{"compound": "low-cristobalite SiO2(101) (single-silanol coverage: 4.9 nm⁻²)", "system": "band of the Si-O stretch of OH bonded to Si (the higher in wavenumber of 2 such; one mode per cell) at the reacting site after the step O-SiMe3* + SiH(NMe2)3 → O-SiH(NMe2)2* + SiMe3(NMe2) (earlier: SiMe3(NMe2) binds at O-H and loses NMe2 as HNMe2), computational cell 1.6 nm² in area", "method": "r2SCAN+rVV10", "remark": "such values missed their lab check in r2SCAN+rVV10; the product may have lower forms", "ω_harm [1/cm]": 974, "harmonic vibrational frequency upon H-to-D isotopic substitution [1/cm]": 970}